{"formula": "TaC2", "sg": "P6/mmm", "xc": "revPBE", "density of states within about 0.2 eV of the Fermi energy [states/eV per atom]": 0.451, "average electron speed at the Fermi level [10⁵ m/s]": 7.623, "polarization-averaged intraband plasma energy [eV]": 9.864, "ω_p (basal plane) [eV]": 9.927, "Drude plasma energy ħω_p along the c axis [eV]": 9.737, "ρ_0λ averaged over transport directions [10⁻¹⁶ Ω m²]": 4.559}
{"formula": "WRuN", "sg": "R3m", "xc": "WC", "density of states within about 0.2 eV of the Fermi energy [states/eV per atom]": 0.481, "average electron speed at the Fermi level [10⁵ m/s]": 3.496}
{"formula": "AlB2-type ZrB2", "sg": "P6/mmm", "xc": "DFT (PBEsol)", "density of states within about 0.2 eV of the Fermi energy [states/eV per atom]": 0.098, "polarization-averaged intraband plasma energy [eV]": 4.413, "ω_p (basal plane) [eV]": 4.510, "Drude plasma energy ħω_p along the c axis [eV]": 4.213, "ρ_0λ averaged over transport directions [10⁻¹⁶ Ω m²]": 23.25, "product of resistivity and electron mean free path in the ab plane [10⁻¹⁶ Ω m²]": 22.13}
{"formula": "MoV2", "sg": "Fd-3m", "case": "in the unit cell of TaV2", "xc": "DFT (r2SCAN)", "density of states within about 0.2 eV of the Fermi energy [states/eV per atom]": 0.576}